DFT results

formula, space group, system, method, result
Zr2Be17, R-3m, "neutral Vac_Be (12-fold site), simulation box of 38 atoms", GGA-PBEsol, average DOS within approximately ±0.4 eV of the Fermi level 0.194 states/eV per atom
RhCr(110) slab, P4/mmm, 11.1-Å-thick slab, r²SCAN, work function Φ 4.5 eV
Sn2Zn2SiGeO10, C2, -, SevenNet-0 (machine-learned potential), maximum zone-centre phonon frequency ω_max of the modelled cell 895.0 1/cm; excess enthalpy over a mechanical mixture of C2/c ZnSnGeO5 and C2/c ZnSnSiO5 3.471 meV per atom
Ta2W, -, "(110) film, about 9 Å thick ({611} on the underlying cubic axes), with Mn for the outermost W", WC, work function Φ 4.0 eV